Simulation summary

Formula; Space group; Case; Theory; Remark; Density of states within about 0.2 eV of the Fermi level [states/eV per atom]
PdSe; P6₃/mmc, no. 194; -; DFT-LDA; -; 0.466
(1 1 0)-oriented 3C-Ag surface; -; film thickness 4.4 Å; DFT (PBE); -; 0.314
TaNbRu2; P4/mmm; (110) surface, 4.3 Å film; rVV10; -; 1.022
BiGa; -; (110) film, with a thickness of about 11 Å; PBE+D3(BJ); doubtful; 0.040
Mn; Fm-3m; (111) surface, 14.2 Å film; revPBE; doubtful; 1.276
(0 1 0)-oriented IrO₄Rh surface; Cmmm, no. 65; film thickness 6.4 Å; PW91; -; 0.673
MoReS₄; C2/m, no. 12; sheet, 3 ML; DFT-LDA; -; 0.455
(0 1 0)-oriented AlAsTi surface; Fdd2, no. 43; film thickness 8.9 Å; r²SCAN+rVV10; -; 0.734